{"compound": "amorphous indium-zinc oxide (2:1 In:Zn)", "system": "O atom (bonded to 4 In at 2.14 to 2.28 Å) (the 3rd highest in coupling of 3 such), defect-free, quenched sample 1", "method": "r²SCAN with semicore states", "remark": "such values missed their lab check; a learned potential made the glass", "¹⁷O quadrupole coupling C_Q (eQV_zz/h) [MHz]": -1.92}
{"compound": "amorphous In-Ga-Zn oxide (In:Ga:Zn = 3:1:1)", "system": "98 O atoms, defect-free, quenched sample 3", "method": "HSE06 on r²SCAN geometries", "remark": "such values missed their lab check; a learned potential made the glass", "overall mean magnitude of the ¹⁷O NMR quadrupolar coupling C_Q [MHz]": 3.65, "magnitude of the ¹⁷O quadrupole coupling constant C_Q averaged over the 43 atoms with 3 metal nearest neighbors [MHz]": 4.76, "magnitude of the ¹⁷O quadrupole coupling constant C_Q averaged over the 53 atoms with 4 metal nearest neighbors [MHz]": 2.73}
{"compound": "zinc-blende Si₀.₅Ge₀.₅", "system": "H interstitial defect paired with a vacancy on the Si sublattice, an ordered alloy, charge -2, spin 1/2, about Cs symmetry, nucleus: Ge with 3 Si at 2.41 to 2.47 Å and 1 H at 2.69 Å, with the most spin, mean of 2 alike", "method": "PBEsol on HSE06 geometries", "remark": "the isotropic part lacks core polarization", "isotropic component of the germanium-73 hyperfine tensor [MHz]": -147, "anisotropic ⁷³Ge hyperfine coupling constant b (A∥ = a + 2b) [MHz]": -5.87}
{"compound": "diamond cubic silicon", "space_group": "Fd3̄m", "system": "Hf interstitial defect, charge +1, spin 3/2, about Td symmetry, nucleus: Si with 4 Si at 2.32 to 2.46 Å and 1 Hf at 2.52 Å, 2.52 Å from the atom with the most spin, mean of 4 alike", "method": "HSE06 hybrid DFT", "site spin magnetisation (Voronoi-cell integration) [electrons]": 0.077, "local s-channel spin population (PAW-sphere projection) [electrons]": 0.002, "p contribution to the site's PAW-sphere spin magnetisation [electrons]": -0.006, "atomic d spin population ρd (PAW sphere) [electrons]": 0.017}